(1 0 0) Pd₃Au₂AgSn₆ surface (space group C2/m, no. 12), film thickness 6.6 Å
functional: r²SCAN
work function Φ: 4.5 eV

Au₈CuSn₂ (space group Immm, no. 71), Cu_Au× (12-fold site), calculated in a cell of 33 atoms
functional: r²SCAN
near-Fermi-level density of states (DOS, window half-width ≈ 0.4 eV): 0.289 states/eV per atom

LaY₃Au₂ (space group P4/mmm, no. 123)
functional: LDA
computed VBM–CBM gap: 0.0 eV

(101̄1) KCaBr₃ surface (space group R3̄, no. 148), film thickness 12.5 Å
functional: WC
remark: doubtful: it includes the strain energy of another functional's geometry
surface energy: 0.2 J m⁻²